a-Ge<sub>40</sub>Si<sub>7</sub>Te<sub>39.2</sub>Se<sub>13.8</sub> (at.%)
functional: HSE06
remark: a learned potential made the glass
calculated gap without tail states: 1.46 eV

amorphous Hf60Ba40 oxide
functional: r2SCAN
remark: a learned potential made the glass
static dielectric constant: 16.3

a-(Al<sub>2</sub>O<sub>3</sub>)<sub>0.538</sub>(SrO)<sub>0.462</sub>
functional: r2SCAN
remark: a learned potential made the glass
static dielectric constant: 9.66

a-Si<sub>0.72</sub>Ca<sub>0.17</sub>Al<sub>0.11</sub>O<sub>0.562</sub>N<sub>0.809</sub>
functional: r2SCAN
remark: a learned potential made the glass
static dielectric constant: 8.94

a-(SnO<sub>2</sub>)<sub>0.554</sub>(ZnO)<sub>0.256</sub>(GeO<sub>2</sub>)<sub>0.164</sub>(In<sub>2</sub>O<sub>3</sub>)<sub>0.026</sub>
functional: r2SCAN+rVV10
remark: a learned potential made the glass
density: 6.157 g/cm³
Young's modulus: 119 GPa
mean coordination of the cations: 5.36
mean bond length: 2.026 Å
formation energy: -1.72 eV/atom

amorphous Si46Sr27Zr20Al7 oxynitride with 41% N
functional: r2SCAN with HSE06's shift
remark: a learned potential made the glass
calculated Tauc gap: 3.85 eV
refractive index at 633 nm: 1.944

a-Ge<sub>18</sub>S<sub>82</sub> (at.%)
functional: a learned potential
density: 2.266 g/cm³
number density: 34.67 atoms/nm³
mean coordination: 2.366

a-(B<sub>2</sub>O<sub>3</sub>)<sub>0.449</sub>(BaO)<sub>0.478</sub>(ZrO<sub>2</sub>)<sub>0.072</sub>
functional: r2SCAN with HSE06's shift
remark: a learned potential made the glass
calculated Tauc gap: 5.74 eV
refractive index at 633 nm: 1.670